Calculated properties

We ran TASK on an As dangling bond (backed by two Ga) with added SH near the interface of Al2O3 on As-terminated GaAs(001) (0.7 Å deep in GaAs, interface 1, top As-terminated GaAs(001)/Al2O3 interface) (remark: one site in one model; shallow levels aren't counted; a lower structure may be missing; the passivant doesn't stay bonded at the defect; the defect moves or rebonds away from this site) and found that its stable charge across the gap of GaAs is 0.00 e.